Calculated properties

Fr3K2AgSbP (space group R3m) by CAM-B3LYP (remark: doubtful: it includes the strain energy of another functional's geometry) → ΔE_mix vs. R-3m Fr3K2AgSb2 and R-3m Fr3K2AgP2 1.795 meV atom⁻¹